Simulation summary

Task: estimate the DFT (r2SCAN) result for Ru5 Si4 W1 (P4/mmm).
Answer: tungsten 5d density of states at the Fermi energy per eV per tungsten atom 0.61, ruthenium 4d density of states at the Fermi energy per eV per ruthenium atom 0.23 and silicon 3p density of states at the Fermi energy per eV per silicon atom 0.065

Q: What does DFT (r2SCAN) give for P2 Ru1 V1 (Pmc2₁)?
A: The vanadium 3d density of states at the Fermi energy per eV per vanadium atom is 0.96, the ruthenium 4d density of states at the Fermi energy per eV per ruthenium atom is 0.53 and the phosphorus 3p density of states at the Fermi energy per eV per phosphorus atom is 0.092.

Q: What does DFT (r2SCAN) give for BaAg4Sb2 (P42/mnm)?
A: The barium 5d density of states at the Fermi energy per eV per barium atom is 0.16, the silver 4d density of states at the Fermi energy per eV per silver atom is 0.046, the antimony 5s density of states at the Fermi energy per eV per antimony atom is 0.029 and the antimony 5p density of states at the Fermi energy per eV per antimony atom is 0.39.

Q: What does DFT (r2SCAN) give for Cr2 Ga1 Pt9 (P4/mmm)?
A: The chromium 3d density of states at the Fermi energy per eV per chromium atom is 1.49, the platinum 5d density of states at the Fermi energy per eV per platinum atom is 1.00, the gallium 4s density of states at the Fermi energy per eV per gallium atom is 0.043 and the gallium 4p density of states at the Fermi energy per eV per gallium atom is 0.075.

Task: estimate the DFT (r2SCAN) result for Hf12 N7 Zr1 (R-3).
Answer: hafnium 5d density of states at the Fermi energy per eV per hafnium atom 0.81, zirconium 4d density of states at the Fermi energy per eV per zirconium atom 0.26 and nitrogen 2p density of states at the Fermi energy per eV per nitrogen atom 0.10

Task: estimate the DFT (r2SCAN) result for Ag1 Sn6 Sr2 (Amm2).
Answer: strontium 4d density of states at the Fermi energy per eV per strontium atom 0.36, silver 4d density of states at the Fermi energy per eV per silver atom 0.050, tin 5s density of states at the Fermi energy per eV per tin atom 0.039 and tin 5p density of states at the Fermi energy per eV per tin atom 0.36

Q: What does DFT (r2SCAN) give for Cu5 Hf1 Pt6 (Cmmm)?
A: The hafnium 5d density of states at the Fermi energy per eV per hafnium atom is 0.25, the platinum 5d density of states at the Fermi energy per eV per platinum atom is 0.31 and the copper 3d density of states at the Fermi energy per eV per copper atom is 0.16.

Task: estimate the DFT (r2SCAN) result for Pt3 Si5 Y2 (Ibam).
Answer: yttrium 4d density of states at the Fermi energy per eV per yttrium atom 0.30, platinum 5d density of states at the Fermi energy per eV per platinum atom 0.14 and silicon 3p density of states at the Fermi energy per eV per silicon atom 0.18

Q: What does DFT (r2SCAN) give for Al1 Cu1 Pr1 (P-62m)?
A: The praseodymium 5d density of states at the Fermi energy per eV per praseodymium atom is 1.03, the copper 3d density of states at the Fermi energy per eV per copper atom is 0.098 and the aluminum 3p density of states at the Fermi energy per eV per aluminum atom is 0.47.

Q: What does DFT (r2SCAN) give for La3Ag4Si4 (Immm)?
A: The lanthanum 5d density of states at the Fermi energy per eV per lanthanum atom is 0.45, the lanthanum 4f density of states at the Fermi energy per eV per lanthanum atom is 0.047, the silver 4d density of states at the Fermi energy per eV per silver atom is 0.067 and the silicon 3p density of states at the Fermi energy per eV per silicon atom is 0.27.

Task: estimate the r2SCAN+rVV10 result for Gd1 Sb2 (Cmce).
Answer: gadolinium 5d density of states at the Fermi energy per eV per gadolinium atom 0.14, gadolinium 4f density of states at the Fermi energy per eV per gadolinium atom 0.033, antimony 5s density of states at the Fermi energy per eV per antimony atom 0.022 and antimony 5p density of states at the Fermi energy per eV per antimony atom 0.25

Task: estimate the DFT (r2SCAN) result for Au1 Ca2 Ga3 Pt4 (P-4m2).
Answer: calcium 3d density of states at the Fermi energy per eV per calcium atom 0.25, platinum 5d density of states at the Fermi energy per eV per platinum atom 0.22, gold 5d density of states at the Fermi energy per eV per gold atom 0.13, gallium 4s density of states at the Fermi energy per eV per gallium atom 0.10 and gallium 4p density of states at the Fermi energy per eV per gallium atom 0.40

Q: What does DFT (r2SCAN) give for La3CuAg3 (Imm2)?
A: The lanthanum 5d density of states at the Fermi energy per eV per lanthanum atom is 1.21, the lanthanum 4f density of states at the Fermi energy per eV per lanthanum atom is 0.11, the copper 3d density of states at the Fermi energy per eV per copper atom is 0.067 and the silver 4d density of states at the Fermi energy per eV per silver atom is 0.038.

Q: What does DFT (r2SCAN) give for Ga1 Mn2 (Pnma)?
A: The manganese 3d density of states at the Fermi energy per eV per manganese atom is 0.62, the gallium 4s density of states at the Fermi energy per eV per gallium atom is 0.041 and the gallium 4p density of states at the Fermi energy per eV per gallium atom is 0.28.

Q: What does DFT (r2SCAN) give for Mg3 Pd1 Rh2 (Cmmm)?
A: The rhodium 4d density of states at the Fermi energy per eV per rhodium atom is 0.59 and the palladium 4d density of states at the Fermi energy per eV per palladium atom is 0.18.

Q: What does DFT (r2SCAN) give for Bi2 Pd7 Te2 (C2/m)?
A: The palladium 4d density of states at the Fermi energy per eV per palladium atom is 0.19, the bismuth 6s density of states at the Fermi energy per eV per bismuth atom is 0.025, the bismuth 6p density of states at the Fermi energy per eV per bismuth atom is 0.34, the tellurium 5s density of states at the Fermi energy per eV per tellurium atom is 0.041 and the tellurium 5p density of states at the Fermi energy per eV per tellurium atom is 0.25.

Q: What does DFT (r2SCAN) give for YPtAu (I4mm)?
A: The yttrium 4d density of states at the Fermi energy per eV per yttrium atom is 0.62, the platinum 5d density of states at the Fermi energy per eV per platinum atom is 0.13 and the gold 5d density of states at the Fermi energy per eV per gold atom is 0.027.

Task: estimate the DFT (r2SCAN) result for Al2 Ga2 Rh3 (R-3m).
Answer: rhodium 4d density of states at the Fermi energy per eV per rhodium atom 0.59, gallium 4s density of states at the Fermi energy per eV per gallium atom 0.034, gallium 4p density of states at the Fermi energy per eV per gallium atom 0.37 and aluminum 3p density of states at the Fermi energy per eV per aluminum atom 0.26

Task: estimate the DFT (r2SCAN) result for Al1 Ni14 Sb1 (P4/mmm).
Answer: nickel 3d density of states at the Fermi energy per eV per nickel atom 1.18, aluminum 3p density of states at the Fermi energy per eV per aluminum atom 0.17, antimony 5s density of states at the Fermi energy per eV per antimony atom 0.048 and antimony 5p density of states at the Fermi energy per eV per antimony atom 0.20

Q: What does DFT (r2SCAN) give for Fe1 Ir2 Y2 (Immm)?
A: The yttrium 4d density of states at the Fermi energy per eV per yttrium atom is 0.56, the iron 3d density of states at the Fermi energy per eV per iron atom is 0.57 and the iridium 5d density of states at the Fermi energy per eV per iridium atom is 0.31.

Q: What does DFT (r2SCAN) give for Cu3 Sc3 Zn8 (Immm)?
A: The scandium 3d density of states at the Fermi energy per eV per scandium atom is 1.40, the copper 3d density of states at the Fermi energy per eV per copper atom is 0.13 and the zinc 3d density of states at the Fermi energy per eV per zinc atom is 0.012.

Task: estimate the DFT (r2SCAN) result for Au2 Pd3 Ta1 (Cmmm).
Answer: tantalum 5d density of states at the Fermi energy per eV per tantalum atom 0.88, palladium 4d density of states at the Fermi energy per eV per palladium atom 0.16 and gold 5d density of states at the Fermi energy per eV per gold atom 0.054

Q: What does DFT (r2SCAN) give for Cu1 Rh5 S8 (F-43m)?
A: The copper 3d density of states at the Fermi energy per eV per copper atom is 0.20, the rhodium 4d density of states at the Fermi energy per eV per rhodium atom is 0.54 and the sulfur 3p density of states at the Fermi energy per eV per sulfur atom is 0.36.

Task: estimate the DFT (r2SCAN) result for P2 Zr3 (Pnma).
Answer: zirconium 4d density of states at the Fermi energy per eV per zirconium atom 0.68 and phosphorus 3p density of states at the Fermi energy per eV per phosphorus atom 0.079